With r²SCAN, we obtain for the radium manganese americium sulfide RaMnAm2S5 (I4/mcm, no. 140) a saturation magnetic polarisation J_s of 0.92 T and a DOS spin polarization at E_F of 100 %. Calculations on the chromium iridium aluminum boride Cr2IrAl2B2 (Cmmm, no. 65) with r²SCAN yield a saturation magnetic polarisation J_s of 0.13 T and a DOS spin polarization at E_F of -41 %.